{"compound": "VTa2C3", "space_group": "Immm", "method": "PET-OMAD-S (machine-learned potential)", "E_f [eV atom⁻¹]": -0.60}
{"compound": "LaLuY2O6", "space_group": "P3m1", "method": "SevenNet-l3i5 (machine-learned potential)", "E_f [eV atom⁻¹]": -3.47}
{"compound": "ZnCd4S2Te3", "space_group": "R3m", "method": "GGA-PBE", "E_f [eV atom⁻¹]": -0.49}
{"compound": "Sn2HfBa3O9", "space_group": "P-3m1", "method": "r²SCAN", "remark": "doubtful: it includes the strain energy of another functional's geometry", "E_f [eV atom⁻¹]": -2.93}
{"compound": "Ag2K3Rb3O2", "space_group": "P4mm", "method": "GGA-PBE", "E_f [eV atom⁻¹]": -0.57}
{"compound": "Ga3ScO6", "space_group": "Cm", "method": "optB86b-vdW", "remark": "doubtful: it includes the strain energy of another functional's geometry", "E_f [eV atom⁻¹]": -2.41}
{"compound": "Re2Al", "space_group": "I4/mmm", "method": "PET-OMAD-S (machine-learned potential)", "E_f [eV atom⁻¹]": -0.23}
{"compound": "Li2GeWS6", "space_group": "R3", "method": "GGA-PBE", "remark": "doubtful: it includes the strain energy of another functional's geometry", "E_f [eV atom⁻¹]": -0.59}
{"compound": "4H-GeC", "system": "starting from the P63mc structure", "method": "PET-MAD-S 1.6 (machine-learned potential)", "E_f [eV atom⁻¹]": 0.35}
{"compound": "AlYN2", "space_group": "C2/m", "method": "PET-MAD-S 1.6 (machine-learned potential)", "E_f [eV atom⁻¹]": -1.43}
{"compound": "Sn3HfO8", "space_group": "I-42m", "method": "SevenNet-l3i5 (machine-learned potential)", "E_f [eV atom⁻¹]": -1.99}
{"compound": "CaCd2Sb2", "space_group": "P-3m1", "method": "GGA-PBE", "E_f [eV atom⁻¹]": -0.46}
{"compound": "Ga2S2Te", "space_group": "I41md", "method": "r²SCAN", "E_f [eV atom⁻¹]": -0.70}
{"compound": "LiAlTe2", "space_group": "R3m", "method": "GGA-PBEsol", "E_f [eV atom⁻¹]": -0.55}
{"compound": "VReS2Se2", "space_group": "P-6m2", "method": "r2SCAN+rVV10", "remark": "doubtful: it includes the strain energy of another functional's geometry", "E_f [eV atom⁻¹]": -0.62}
{"compound": "HfN", "space_group": "P63/mmc", "system": "starting from the P63/mmc structure", "experiment": "HfN (B1, Fm-3m): formation enthalpy = -88.2 kcal/mol (298 K)", "method": "GGA-PBEsol", "E_f [eV atom⁻¹]": -1.95}
{"compound": "IrBi2", "space_group": "P21/c", "method": "PET-OMat-S+D3(BJ) (machine-learned potential)", "E_f [eV atom⁻¹]": -0.01}
{"compound": "V3Al", "space_group": "Pm-3n", "method": "GGA-PBE", "E_f [eV atom⁻¹]": -0.14}
{"compound": "Sc2Y2BN5", "space_group": "I4/mmm", "method": "GGA-PBE", "E_f [eV atom⁻¹]": -1.15}
{"compound": "MnScCa3O6", "space_group": "C2/c", "method": "PBE+U", "E_f [eV atom⁻¹]": -3.14}
{"compound": "W3Ta5C8", "space_group": "R-3m", "method": "MACE-MPA-0 (machine-learned potential)", "E_f [eV atom⁻¹]": -0.32}
{"compound": "Y2CrFeO6", "space_group": "P21/c", "method": "PBE+U", "E_f [eV atom⁻¹]": -3.05}
{"compound": "Zn4LaLiGe4", "space_group": "P4mm", "method": "MACE-MPA-0 (machine-learned potential)", "E_f [eV atom⁻¹]": -0.26}
{"compound": "TaPF", "space_group": "P3m1", "method": "PBE+D3(BJ)", "E_f [eV atom⁻¹]": -0.97}